Relaxed structures from a DFT study of the gas-phase abstraction Ni(EtCp)2 + OH → Ni(cyclo[C(CH2CH2)CHCHCHCH])(EtCp) + H2O

They can include metastable forms and fragments. Learned potentials proposed many of the starting structures.

The reactants' complex (14 C, 19 H, 1 Ni and 1 O atoms, doublet), relaxed in ωB97X-D3(BJ):
35
pbc="F F F"
Ni 0.005 0.748 -0.624
C -1.62 -1.547 -2.889
H -2.164 -0.984 -2.113
H -2.219 -2.43 -3.158
H -1.556 -0.905 -3.781
C -0.234 -1.957 -2.391
H 0.3 -2.511 -3.183
H -0.325 -2.646 -1.539
C 0.622 -0.795 -1.965
C 1.435 -0.73 -0.779
H 1.499 -1.508 -0.02
C 2.135 0.513 -0.769
H 2.809 0.857 0.014
C 1.698 1.252 -1.894
H 1.986 2.275 -2.139
C 0.78 0.443 -2.636
H 0.253 0.753 -3.538
C -0.389 2.373 3.045
H 0.051 3.295 3.457
H -1.04 2.654 2.203
H -1.011 1.911 3.828
C 0.705 1.407 2.577
H 1.29 1.901 1.781
H 1.41 1.199 3.4
C 0.16 0.1 2.07
C -0.855 -0.021 0.983
H -1.721 0.649 1.03
C -1.137 -1.472 0.883
H -1.884 -1.911 0.218
C -0.359 -2.132 1.779
H -0.342 -3.212 1.948
C 0.454 -1.154 2.511
H 1.172 -1.398 3.298
O -1.07 2.17 -0.464
H -0.838 2.816 -1.143
